Computed values

The band of the Si-O stretch of OH bonded to Si (mixed with the motion of the slab's own bonds; 2 modes per cell) at the reacting site before the step O-HfCl3* + iPrOH → O-HfCl2(OiPr)* + HCl (earlier: HfCl4 binds at O-H and loses Cl as HCl) on OH-terminated α-cristobalite SiO<sub>2</sub>(101) with 4.9 single Si-OH groups per nm² (simulation cell of 1.6 nm²) was studied in rev-vdW-DF2, where its average bond length for the stretching mode equals 1.629 angstrom.